Simulation summary

bare GaAs(110), surface Ga atom (bonded to 2 As, and to F and N of the adsorbate; 0.2 Å below the adsorbate-free surface's top heavy atom) beside reacted NF3 (split into FN (on As and Ga) and 2 × F (on Ga)), coverage 0.74 per nm² by HSE06 ΔSCF on r2SCAN+rVV10 geometries (remark: its lab check passed, but had no case like this; its calibration, in a metal, may not carry over; other products may be lower) → binding energy E$_{b}$ of the gallium 2p3/2 level with respect to the vacuum level of the surface without adsorbates (calibrated to one measured line) 1121.79 eV
bare β-Ga$_{2}$O$_{3}$ (010) surface, surface Ga atom (bonded to 3 O, and to F of the adsorbate; 0.1 Å below the adsorbate-free surface's top heavy atom) beside reacted SiF4 (split into F3Si (on Ga and O) and F (on Ga)), adsorbate coverage of 0.73 per nm² by r2SCAN ΔSCF on r2SCAN+rVV10 geometries (remark: its lab check passed, but had no case like this; the surface is metastable, as it has a lower form; its calibration, in a metal, may not carry over; other products may be lower) → binding energy E$_{b}$ of the gallium 2p3/2 level with respect to the vacuum level of the surface without adsorbates (calibrated to one measured line) 1123.26 eV
bare GaN(10-10), surface Ga atom (bonded to 3 N, and to Cl of the adsorbate; level with the adsorbate-free surface's top heavy atom; one of 2 alike) beside intact adsorbed TiCl4, coverage 1.01 per nm² by PBEsol ΔSCF on r2SCAN+rVV10 geometries (remark: its lab check passed, but had no case like this; partly dissociated, with a bond stretched by over 18%; its calibration, in a metal, may not carry over) → binding energy E$_{b}$ of the gallium 2p3/2 level with respect to the vacuum level of the surface without adsorbates (calibrated to one measured line) 1121.78 eV
Ru(0001), with a quarter layer of O in hcp hollows (2×2), Ga atom (bonded to 3 Cl, and to O of the surface) of intact adsorbed GaCl3, coverage 0.99 per nm² by PBEsol ΔSCF on r2SCAN+rVV10 geometries (remark: its lab check passed, but had no case like this; its calibration, in a metal, may not carry over; at best metastable, as a reacted form is lower) → BE(Ga 2p3/2) relative to the Fermi edge with single-line experimental calibration 1117.66 eV
clean (110)-oriented In$_{0.5}$Ga$_{0.5}$As surface, surface Ga atom (bonded to 3 As, and to O of the adsorbate; 0.6 Å below the adsorbate-free surface's top heavy atom) beside intact adsorbed iPrOH, adsorbate coverage of 0.69 per nm² by r2SCAN ΔSCF on r2SCAN+rVV10 geometries (remark: its lab check passed, but had no case like this; the alloy is an ordered stand-in; its calibration, in a metal, may not carry over) → binding energy E$_{b}$ of the gallium 2p3/2 level with respect to the vacuum level of the surface without adsorbates (calibrated to one measured line) 1121.90 eV